| formula | system | method | remark | result |
|---|---|---|---|---|
| α-cristobalite SiO2(101) with 4.9 single silanols per nm² | band of the O-H stretch of OH bonded to Si (one mode per cell) at the reacting site before the step O-SiMe3* + SiH(NMe2)3 → O-SiH(NMe2)2* + SiMe3(NMe2) (earlier: SiMe3(NMe2) binds at O-H and loses NMe2 as HNMe2), 1.6 nm² cell | rev-vdW-DF2 | not checked against measurements | infrared intensity (per cell, field normal to the surface) 27 km/mol |
| (0001)-oriented β-Si$_3$N$_4$ with 6.0 NH$_2$ and 6.0 NH surface species per nm² | band of the N-C stretch of CH3 bonded to N (mixed with the C-C stretch of CH3 bonded to C; the 3rd highest in wavenumber of 3 such; 2 modes per cell) at the reacting site after the step N-H* + Hf(NEtMe)4 → N-Hf(NEtMe)3* + HNEtMe, 1.5 nm² cell | DFT-PBEsol | not checked against measurements; the product may have lower forms; rough, from few k-points | infrared intensity (per cell, summed over both in-plane directions) 260 km/mol |
| Si(001)-(2×1):H surface (termination intact outside the sites involved) | band of the rock of SiH2 bonded to C and Ge (mixed with the rock of CH3 bonded to Si; one mode per cell) at the reacting site after the step SiH3CH3(g) → SiH2CH3* + H* (at the two atoms of one dimer (bare Ge and bare Ge)), 2.4 nm² cell | r2SCAN+rVV10 | not checked against measurements; the product may have lower forms | infrared intensity (per cell, field normal to the surface) 1.6 km/mol |
| hydroxylated α-Al2O3(1-102), with 4.1 terminal OH and 4.1 bridging OH per nm² | band of the O-H stretch of hydrogen-bonded OH bonded to three Al (3 modes per cell) at the reacting site before the step O-H* + SiMe3(NMe2) → O-SiMe3* + HNMe2, 1.2 nm² cell | DFT-PBEsol | not checked against measurements | infrared intensity (per cell, field normal to the surface) 530 km/mol |
| pristine Mo(110) | band of the bend of CH bonded to two C and Co (the 6th highest in wavenumber of 6 such; 5 modes per cell) at the reacting site after the step CoCp(CO)2 → Co(C5H5)(CO)* + CO*, 1.1 nm² cell | r2SCAN+rVV10 | not checked against measurements; the product may have lower forms | infrared intensity (per cell, field normal to the surface) 36 km/mol |
| hydroxylated ($\bar{1}$11)-oriented monoclinic HfO$_2$ surface with 2.3 × 10¹⁴ terminal and 2.3 × 10¹⁴ bridging OH per cm² | band of the antisymmetric Hf-O stretch of O bonded to three Hf and Ru (one mode per cell) at the reacting site after the step O-H* + Ru(EtCp)(dmpd) → O-Ru(EtCp)* + Hdmpd (dmpd = 2,4-dimethylpentadienyl), 1.3 nm² cell | r2SCAN+rVV10 | not checked against measurements; the product may have lower forms; less sure, as it couples to atoms that were held | infrared intensity (per cell, field normal to the surface) 2.3 km/mol |
| a-InGaZnO$_4$ (6.9 OH/nm²) | band of the Ga-O stretch of OH bonded to Ga (the higher in wavenumber of 2 such; one mode per cell) at the reacting site after the step O-ZrCl3* + H2O → O-ZrCl2(OH)* + HCl (earlier: ZrCl4 binds at O-H and loses Cl as HCl), 1.2 nm² cell | rev-vdW-DF2 | not checked against measurements; one small patch, and a learned potential made the glass; other bonds also changed, which the equation doesn't show; the product may have lower forms | infrared intensity (per cell, field normal to the surface) 2.0 km/mol |
| pristine W(110) | band of the rock of CH2 bonded to C and S (mixed with the rock of CH3 bonded to C; one mode per cell) at the reacting site after the step EtSH → SEt* + H* (EtSH dissociates at a bond to H), 1.1 nm² cell | r2SCAN+rVV10 | not checked against measurements; the product may have lower forms | infrared intensity (per cell, field normal to the surface) 0.0 km/mol |
| pristine Ru(0001) | band of the W-F stretch of F bonded to W (one mode per cell) at the reacting site after the step WF6 → WF5* + F*, 1.0 nm² cell | r2SCAN+rVV10 | not checked against measurements; the product may have lower forms | infrared intensity (per cell, field normal to the surface) 54 km/mol |
| pristine Ir(111) | band of the Mo-Cl stretch of Cl bonded to Mo (one mode per cell) at the reacting site after the step MoO2Cl2 → MoO2Cl* + Cl*, 1.0 nm² cell | r2SCAN+rVV10 | not checked against measurements; the product may have lower forms | infrared intensity (per cell, field normal to the surface) 49 km/mol |
| (2×1) phase of H-covered Ge(001) | band of the wag of GeH2 bonded to two Ge (mixed with the twist of GeH2 bonded to two Ge; 2 modes per cell) at the reacting site before the step H* + H* → H2(g) (with both atoms from the first of two neighbouring top atoms that aren't dimerised (GeH-H and GeH-H); each site atom also has an outer H), 2.6 nm² cell | rev-vdW-DF2 | not checked against measurements | infrared intensity (per cell, field normal to the surface) 0.0 km/mol |